When palladium thiophosphate (P3̄m1, #164) (-1.5% uniaxial strain parallel to [11̄00]) is calculated with PBE+D3(BJ), the CBM effective mass is 1.07 mₑ.
We ran PBEsol on B₄AlNAs₄ (R3m, #160) and found that its CBM effective mass is 0.41 mₑ.
When Ga₄ZnMgO₈ (F4̄3m, #216) is calculated with PBE, the CBM effective mass is 0.26 mₑ.
When MgCdSSe (P3m1) is calculated with PBEsol, the CBM effective mass is 0.16 mₑ.
When CdPbSTe (R3m) (on the lattice of CdHgSTe) is calculated with PBE, the CBM effective mass is 0.46 mₑ.
When CrMg₆LiO₈ (P4/mmm, #123) is calculated with mBJ (remark: doubtful), the CBM effective mass is 0.87 mₑ.
We ran rSCAN on Ti₃Si₅C₈ (P4̄, #81) (lattice parameters set to Zr₃Si₅C₈ values) and found that its CBM effective mass is 0.76 mₑ.
When TiZrBa₂O₆ (P4/mmm, #123) (+1.5% uniaxial strain parallel to [001]) is calculated with LDA, the CBM effective mass is 0.65 mₑ.
When ordered GaP₀.₂As₀.₈ (R3m, #160) ((0001) biaxial strain, ε_∥ = +1.5%, ε_⊥ = 0) is calculated with PBEsol, the CBM effective mass is 0.03 mₑ.
In experiments on Ga2O3 (β, C2/m), the electron mass is 0.284 m_e (single crystal, 300 K, isotropic, no detectable anisotropy, n-type, optical Hall effect). When Ga2O3 (Pbcn) (+1.2% biaxial strain in the (001) plane) is calculated with PBEsol, the CBM effective mass is 0.20 mₑ.
When TiO2 (anatase, I41/amd) is measured, the electron mass is 1 m_e (approximate). We ran GFN1-xTB (tight binding) on brookite (titania) (remark: doubtful) and found that its CBM effective mass is 2.81 mₑ.
We ran GLLB-SC on NbTa₃N₄O₄ (Cm, #8) and found that its CBM effective mass is 1.83 mₑ.
When a sheet of Cd3ZnBr8 (on the lattice of Cd3ZnCl8) is calculated with RPBE (remark: doubtful), the CBM effective mass is 0.44 mₑ.
We ran LDA (VWN) on AlScAs₂ (P3m1, #156) and found that its CBM effective mass is 0.73 mₑ.
Measurements on Si3N4 (amorphous) find an electron mass of 0.5 m_e (film, approximate value). When γ-Si3N4 (Fd-3m) is calculated with PBE, the CBM effective mass is 0.38 mₑ.
When BAlN2 (P3m1) is calculated with PBE (remark: doubtful), the CBM effective mass is 0.79 mₑ.